Simulation summary

compound	theory	remark	result
one Cd atom on free-standing monolayer 1T-ZrS2 with one S vacancy in the upper face	r²SCAN+rVV10	not checked against measurements; assumes that the spin changes freely	crossing barrier from the upper face to the lower face, with the landed adatom as initial state 3.17 eV; bottom-to-top penetration barrier (E_b) from the as-landed adsorbed state 2.20 eV
isolated H atom on free-standing graphene containing a 21.8° tilt GB composed of five- and seven-membered rings	rev-vdW-DF2 on r²SCAN+rVV10 geometries	r2SCAN+rVV10 missed the one such barrier measured; bonds of the sheet break open; the atom probably desorbs more easily than it passes; partly strain, at r2SCAN+rVV10's lattice constant	sheet-crossing barrier E_b referenced to the landing site 3.04 eV
Sc adatom on a free-standing 1T-HfSe₂ monolayer with a nearest-neighbour Se divacancy across the layer, one vacancy in the top and one in the bottom face	r²SCAN+rVV10	not checked against measurements; may not be converged; the empty opening is metastable	out-of-plane migration barrier through the layer from the landing site 1.40 eV
one Cl atom on a suspended h-BN monolayer with a B-centred tetravacancy (the B and its three nearest neighbours removed)	HSE06-D3(BJ) on r²SCAN+rVV10 geometries	r2SCAN+rVV10 missed the one such barrier measured; bonds of the sheet break open; only between two bound sites, not for getting free; leaving the opening costs more; partly strain, at r2SCAN+rVV10's lattice constant	sheet-crossing barrier E_b referenced to the landing site 0.83 eV
lone lead atom on a free-standing one-layer 1H-MoSe₂ membrane with a small pore of two neighbouring missing Se columns	r²SCAN+rVV10	not checked against measurements; leaving the opening costs more	out-of-plane migration barrier through the layer from the landing site 1.94 eV
one zirconium adatom on unsupported graphene with a 555–777 reconstructed divacancy	RPBE on r²SCAN+rVV10 geometries	not checked against measurements; a trap on the path costs more to leave; assumes that the spin changes freely	out-of-plane migration barrier through the layer from the landing site 4.09 eV
Sc adatom on porous free-standing graphene lacking one six-atom ring, the 6 dangling-bond edge atoms each capped by one F	RPBE on r²SCAN+rVV10 geometries	not checked against measurements; a trap on the path costs more to leave; leaving the opening costs more	out-of-plane migration barrier through the layer from the landing site 0.23 eV
one V atom on free-standing monolayer 1H-MoTe2 with one Mo vacancy	rev-vdW-DF2 on r²SCAN+rVV10 geometries	not checked against measurements; a trap on the path costs more to leave; leaving the opening costs more	out-of-plane migration barrier through the layer from the landing site 0.00 eV
atomic F (one atom) on free-standing graphene with a single-ring hexavacancy lined by 6 O atoms in place of its rim carbons	RPBE-D3(0) on r²SCAN+rVV10 geometries	r2SCAN+rVV10 missed the one such barrier measured; an electronic state is unsure; partly strain, at r2SCAN+rVV10's lattice constant	sheet-crossing barrier E_b referenced to the landing site 1.44 eV; E_TS for permeation (relative to the free atom) -0.83 eV; E_TS for penetration relative to ½ F₂ 0.15 eV; energy at the highest point of the path through the sheet, relative to an adatom on the pristine sheet 0.71 eV
one N atom on free-standing graphene with a divacancy whose 4 rim atoms each carry one H	rev-vdW-DF2 on r²SCAN+rVV10 geometries	r2SCAN+rVV10 missed the one such barrier measured; an electronic state is unsure; a trap on the path costs more to leave; assumes that the spin changes freely; partly strain, at r2SCAN+rVV10's lattice constant	sheet-crossing barrier E_b referenced to the landing site 1.39 eV
one Cd atom on free-standing pristine monolayer 1T-HfS2	r²SCAN+rVV10	not checked against measurements; may not be converged	out-of-plane migration barrier through the layer from the landing site 4.90 eV
one Ca atom on free-standing monolayer 1H-WSe2 with O in place of one Se of the upper face	rev-vdW-DF2 on r²SCAN+rVV10 geometries	not checked against measurements; assumes that the spin changes freely	crossing barrier from the upper face to the lower face, with the landed adatom as initial state 4.68 eV; bottom-to-top penetration barrier (E_b) from the as-landed adsorbed state 3.65 eV
one S atom on unsupported pristine single-layer graphene	RPBE-D3(0) on r²SCAN+rVV10 geometries	r2SCAN+rVV10 missed the one such barrier measured; bonds of the sheet break open; the atom probably desorbs more easily than it passes; partly strain, at r2SCAN+rVV10's lattice constant	sheet-crossing barrier E_b referenced to the landing site 8.90 eV
atomic Se (one atom) on free-standing graphene with a single-ring hexavacancy lined by 6 O atoms in place of its rim carbons	HSE06-D3(BJ) on r²SCAN+rVV10 geometries	r2SCAN+rVV10 missed the one such barrier measured; the atom probably desorbs more easily than it passes; assumes that the spin changes freely; partly strain, at r2SCAN+rVV10's lattice constant	sheet-crossing barrier E_b referenced to the landing site 1.34 eV
lone cesium atom on a free-standing one-layer 1H-WS₂ membrane with a top-side S vacancy dimer	r²SCAN+rVV10	not checked against measurements	crossing barrier from the upper face to the lower face, with the landed adatom as initial state 13.41 eV; bottom-to-top penetration barrier (E_b) from the as-landed adsorbed state 13.06 eV
one O atom on free-standing graphene with a four-atom hole (one C and its three neighbours)	r²SCAN+rVV10	r2SCAN+rVV10 missed the one such barrier measured; a lower site may be missing; the atom falls into the opening, which then holds it; leaving the opening costs more	sheet-crossing barrier E_b referenced to the landing site 0.00 eV
single Ca atom on free-standing monolayer 1H-MoSe₂ with a single Mo vacancy	RPBE on r²SCAN+rVV10 geometries	not checked against measurements; a trap on the path costs more to leave; leaving the opening costs more	out-of-plane migration barrier through the layer from the landing site 0.37 eV
Sc adatom on a free-standing 1T-HfS₂ monolayer with a nearest-neighbour S divacancy across the layer, one vacancy in the top and one in the bottom face	RPBE on r²SCAN+rVV10 geometries	not checked against measurements	out-of-plane migration barrier through the layer from the landing site 1.75 eV
lone vanadium atom on a free-standing one-layer GaS membrane with one missing S atom in the top face	rev-vdW-DF2 on r²SCAN+rVV10 geometries	not checked against measurements; a trap on the path costs more to leave; from below, a trap on the path costs more to leave	crossing barrier from the upper face to the lower face, with the landed adatom as initial state 1.40 eV; bottom-to-top penetration barrier (E_b) from the as-landed adsorbed state 0.73 eV
free-standing monolayer 1H-MoS₂ at 2% biaxial tension with two S vacancies, one in each face and as close as possible, plus one adsorbed Ta atom	rev-vdW-DF2 on r²SCAN+rVV10 geometries	not checked against measurements; leaving the opening costs more	out-of-plane migration barrier through the layer from the landing site 2.59 eV
one Zr atom on free-standing monolayer 1T-TiS2 with one S vacancy in the upper face	RPBE on r²SCAN+rVV10 geometries	not checked against measurements; the atom pulls one of the sheet's from its place; a trap on the path costs more to leave; from below, a trap on the path costs more to leave; assumes that the spin changes freely	crossing barrier from the upper face to the lower face, with the landed adatom as initial state 0.80 eV; bottom-to-top penetration barrier (E_b) from the as-landed adsorbed state 0.82 eV
one Cs atom on unsupported 1T-PtSe₂ monolayer with one missing Pt atom	HSE06+rVV10 on r²SCAN+rVV10 geometries	not checked against measurements	crossing barrier from the upper face to the lower face, with the landed adatom as initial state 2.33 eV; bottom-to-top penetration barrier (E_b) from the as-landed adsorbed state 2.58 eV
one Sc atom on free-standing monolayer 1H-WSe2 with two neighbouring empty Se columns	r²SCAN+rVV10	not checked against measurements; leaving the opening costs more	out-of-plane migration barrier through the layer from the landing site 1.02 eV; activation energy for penetration of the sheet from its lowest-energy site 1.11 eV
Cd single atom + 21.8° 5/7 tilt GB (N-N bonds) in free-standing h-BN monolayer	RPBE on r²SCAN+rVV10 geometries	not checked against measurements	crossing barrier from the upper face to the lower face, with the landed adatom as initial state 5.32 eV; bottom-to-top penetration barrier (E_b) from the as-landed adsorbed state 5.31 eV
one Pb atom on free-standing monolayer 1T-SnS2 with two S vacancies, one in each face and as close as they can be	RPBE on r²SCAN+rVV10 geometries	not checked against measurements; a trap on the path costs more to leave	out-of-plane migration barrier through the layer from the landing site 1.05 eV
Ga adatom on free-standing 1H-WSe₂ monolayer with a WSe_3 vacancy cut from the upper face, one W removed with three of its Se neighbours	r²SCAN+rVV10	not checked against measurements; a trap on the path costs more to leave; from below, a trap on the path costs more to leave; leaving the opening costs more	crossing barrier from the upper face to the lower face, with the landed adatom as initial state 0.39 eV; bottom-to-top penetration barrier (E_b) from the as-landed adsorbed state 0.28 eV
Pb/1T-PtS₂ monolayer with one upper-face S monovacancy (one Pb atom, no substrate)	RPBE on r²SCAN+rVV10 geometries	not checked against measurements; may not be converged; assumes that the spin changes freely	crossing barrier from the upper face to the lower face, with the landed adatom as initial state 2.57 eV; bottom-to-top penetration barrier (E_b) from the as-landed adsorbed state 2.21 eV
one lead atom on free-standing graphene with a double vacancy whose 4 edge atoms are replaced by oxygen	r²SCAN+rVV10	not checked against measurements; the highest hop lies on one face, not in the crossing	out-of-plane migration barrier through the layer from the landing site 1.87 eV
one Sr atom on free-standing monolayer 1T-PtS2 with two S vacancies, one in each face and as close as they can be	r²SCAN+rVV10	not checked against measurements; the empty opening is metastable	out-of-plane migration barrier through the layer from the landing site 2.51 eV
one Sc atom on suspended single-layer 1H-WS₂ with a vacancy cluster of one W plus its six nearest-neighbour S atoms	r²SCAN+rVV10	not checked against measurements; the empty opening is metastable; assumes that the spin changes freely; leaving the opening costs more	out-of-plane migration barrier through the layer from the landing site 0.22 eV
lone zirconium atom on a free-standing one-layer GaS membrane with one missing S atom in the top face	rev-vdW-DF2 on r²SCAN+rVV10 geometries	not checked against measurements; may not be converged; a trap on the path costs more to leave; from below, a trap on the path costs more to leave; leaving the opening costs more	crossing barrier from the upper face to the lower face, with the landed adatom as initial state 0.97 eV; bottom-to-top penetration barrier (E_b) from the as-landed adsorbed state 0.17 eV
one In atom on free-standing monolayer h-BN with a single B vacancy, at 6% biaxial tension	r²SCAN+rVV10	not checked against measurements; leaving the opening costs more	out-of-plane migration barrier through the layer from the landing site 0.00 eV